DFT results

formula  case  theory  remark  Bader effective charge of silicon in the ground state [e]  final-state partial charge on Si from Bader analysis, including the charge of the core hole [e]
bare (001) surface of C54-TiSi$_{2}$  surface Si atom (bonded to 2 Si and 4 Ti, and to S of the adsorbate; 0.2 Å above the adsorbate-free surface's top heavy atom) beside reacted SF6 (split into F3S (on Si) and 3 × F (on Ti)), surface concentration Γ = 0.64 nm⁻²  r²SCAN on r²SCAN+rVV10 geometries  the thin slab distorts; the surface is metastable, as it has a lower form; other products may be lower  -0.26  -0.85